Simulation summary

compound & symmetry & case & theory & remark & result \\
\hline
bare β-Mo2N(001) & - & etch step *NH + HCl(g) → Cl (on 2 Mo) + *NH-H (HCl splitting its H-Cl bond; once the site has reacted with 1 HCl), 1.44 nm² cell & r2SCAN+rVV10 & r2SCAN+rVV10's magnetism here may be an artefact; the surface is metastable, as it has a lower form & d(N–H) of the new bond in the product 1.02 angstrom \\
cyclo[C(CH)CHCHCHCH]* → cyclo[C(C)CHCHCHCH]* + H* on Rh(100) & - & - & RPBE//rev-vdW-DF2 & - & energy barrier for the surface reaction from the adsorbed initial state 0.62 eV \\
wurtzite AlN & P63mc & interstitial O, net spin 1 μB at charge -1 and 0 μB at charge -2, in a metastable form at charge -2 & r2SCAN & one charge is never the lowest (negative U); one vibration describes it poorly; such barriers missed their lab check, and real ones can be far lower & classical electron trapping barrier from configuration-coordinate potential energy curves, defect charge -1 before capture 0.07 eV; activation barrier for capture of an electron at charge -1, Marcus model 0.09 eV; classical hole capture barrier at charge -2 from the configuration coordinate diagram 1.00 eV; Eb (Marcus), hole capture, q = -2 0.16 eV \\
(10-10) α-quartz SiO2 bearing 7.6 vicinal OH groups per nm² & - & etch step (*O)2SiF2 + HF(g) + H2O(g) → (*O)SiF3 + *OH + H2O(g) (HF breaking the Si-O back bond, with H2O as the proton's relay; once the site has reacted with 1 HF), A_cell = 1.31 nm² & transition-state theory on HSE06-D3(BJ)//r2SCAN+rVV10 & r2SCAN+rVV10 missed its lab check on barriers; a lower path may exist & log base 10 of the per-second reaction rate constant of the adsorbed species at 25 °C -11.1; log base 10 of the per-second reaction rate constant of the adsorbed species at 250 °C -1.8; log base 10 of the per-second reaction rate constant of the adsorbed species at 600 °C 3.2 \\
the aqueous cleavage of the Si-Si bond of SiH(OH)-Si on an edge of a ten-atom cage cut from silicon and capped with H, as on a (100) face (a cluster model of silicon) by HF with H3O⁺ & - & 3 further explicit waters, etchant at 1 mol/L, its parts already together, associative path & r2SCAN-D4/SMD//B3LYP-D4 & this method missed its lab check & activation free energy at 25 °C (largest rise from the reactants or any earlier minimum) 102.6 kJ mol⁻¹; log10 of the reaction rate per bond in 1/s from the Eyring equation at 25 °C with the preassociated etchant complex at 1 M -5.2 \\
monoclinic ZrO2 & - & Fe_i defect, charge state +3, 3 unpaired electrons, free-carrier scattering neglected, defect concentration 1 × 10²⁰ cm⁻³, directionally averaged & PBEsol (partly with r2SCAN force constants) + T-matrix and Boltzmann transport & the same calculation in r2SCAN missed its lab check on dopants that give free carriers; the defect's scattering is probably a little low; leaves out scattering by the defect's spin or reorientation; the host's anharmonic force constants fit less well than usual & decrease in the lattice contribution to the thermal conductivity at 300 K 19 %; Δ(1/κ) at 300 K 22 m K/kW \\
CH3CHCHN(CH3)CH3 on the (101) face of Al/Cu-terminated θ-CuAl2 & - & - & r2SCAN+rVV10//rev-vdW-DF2 & the same calculation in rev-vdW-DF2 missed its lab check & adsorbate binding energy (negative = attractive) -1.12 eV; E_form (ref. CH4(g), NH3(g), H2(g)) 4.52 eV \\
one Ni adatom at the A step of Hf(0001), the step with a square microfacet & - & - & transition-state theory on PBEsol & the same calculation in r2SCAN+rVV10 missed its lab check on barriers; the prefactor is assumed, and may be tenfold off & push-out rate per path for descending the step at 25 °C 6.1 s⁻¹; push-out rate per path for descending the step at 100 °C 1400 s⁻¹; push-out rate per path for descending the step at 250 °C 660000 s⁻¹; push-out rate per path for descending the step at 400 °C 2e+07 s⁻¹ \\
a-Ga-Zn-O (cation ratio Ga:Zn = 2:1) & - & nearest metal to an H on metal at interstitial H (charge -1) & LAK on r2SCAN geometries & such values missed their lab check; a learned potential made the glass; some sites include a lasting rearrangement of the glass; most sites probably have a lower form & ⁷¹Ga nuclear quadrupole coupling constant C_Q (largest absolute value, 24 sites with Ga in that position) 36.3 MHz; 1σ spread in the absolute ⁷¹Ga quadrupole coupling constant C_Q across 24 sites where the atom is Ga 8.4 MHz; mean magnitude of the ⁷¹Ga quadrupole coupling constant C_Q over the 15 sites bonded to 3 O and 1 H 20.7 MHz; mean magnitude of the ⁷¹Ga quadrupole coupling constant C_Q over the 8 sites bonded to 4 O and 1 H 22.4 MHz \\
the reaction W((CH3)3CN)2(N(CH3)2)2(g) + 12 O2(g) → W(s) + 12 CO2(g) + 15 H2(g) + 2 N2(g) & - & - & rev-vdW-DF2 & this method missed its lab check, putting depositions too far uphill & reaction energy without zero-point or thermal corrections -41.14 eV; Gibbs free energy of reaction at 200 °C and 1 bar partial pressure of each gas -52.99 eV; Gibbs free energy of reaction at 300 °C and 1 bar partial pressure of each gas -54.90 eV; Gibbs free energy of reaction at 400 °C and 1 bar partial pressure of each gas -56.84 eV \\
(2×2)-O_fcc/Ir(111) at θ_O = 0.25 & - & Al atom (bonded to 3 H and N) of intact adsorbed AlH3(NMe3), surface concentration Γ = 0.98 nm⁻² & r2SCAN ΔSCF on r2SCAN+rVV10 geometries & its lab check passed, but had no case like this; its calibration, in a metal, may not carry over; at best metastable, as a reacted form is lower & Al 2p3/2 core-level binding energy relative to EF (calibrated against one experimental peak) 71.91 eV \\
gas-phase ion-pair formation e⁻ + TiCl3(dmp) → TiCl2(dmp)⁺ + Cl⁻ + e⁻ & - & dmp: 3-dimethylaminopropyl & ωB97M-V//ωB97X-D3(BJ) & not checked against measurements & thermochemical threshold at 0 K 6.54 eV \\
sinoite (Si2N2O) & - & N_O-N_O associate, charge -1, spin 1/2, about Cs symmetry, nucleus: O with 2 Si at 1.62 Å, 5.19 Å from the atom with the most spin, mean of 2 alike & r2SCAN on HSE06 geometries & this charge is never the stable one; in a test radical the isotropic part was over 25% off the all-electron value & a_iso(¹⁷O) -3.15 MHz; A_dip(¹⁷O) (A∥ = A_iso + 2A_dip) -0.51 MHz \\
a free-standing (100) film of 6 cation layers cut from polar orthorhombic (Pca21) ZrO2 & - & polar axis c, 1×2 cell, bare, doped with 1 Y for Zr and 1 interstitial H per 51 Å² cell, dopants in the second cation layer & LDA on r2SCAN+rVV10 geometries & not checked against measurements; the doped film is only metastable; includes a move of the H to the surface & solution energy for uptake of bixbyite Y2O3 and H2O and release of monoclinic ZrO2 -1.077 eV per Y; doping-induced shift of the dopant-side vacuum level relative to the far-side vacuum level -1.35 eV \\
ZnCl2 (CdI2 type) on PtS2 as a parallel bilayer in the laterally shifted AbC BcA stacking & - & stacking listed bottom to top, anions in uppercase, layers strained to a common in-plane lattice constant & HSE06 on r2SCAN+rVV10 geometries & not checked against measurements & VB maximum position w.r.t. the vacuum above the slab (at 0.50 of the Γ→K segment) -6.934 eV; share of the VBM partial charge density in layer 1 from the bottom 99 %; share of the VBM partial charge density in layer 2 from the bottom 1 %; E_CBM − E_vac(top) at 0.46 of the way from Γ to M -4.253 eV; layer 1 character of the conduction-band minimum (bottom layer = 1) 99 %; layer 2 character of the conduction-band minimum (bottom layer = 1) 1 % \\
amorphous Ga-Zn oxide (Ga:Zn = 1:5) & - & Zn atom (neighbours O at 1.96, 1.97, 2.00 and 2.07 Å; nearest metal Zn at 2.67 Å; 2.36 Å from the defect) at interstitial H (charge +1; as a hydroxyl; nearest metals Zn at 2.4 Å, Zn at 2.4 Å, Zn at 2.5 Å, Zn at 2.5 Å and Zn at 2.7 Å) & HSE06 on r2SCAN geometries & such values missed their lab check; a learned potential made the glass & zinc-67 quadrupolar coupling C_Q -13.0 MHz; EFG tensor asymmetry 0.84 \\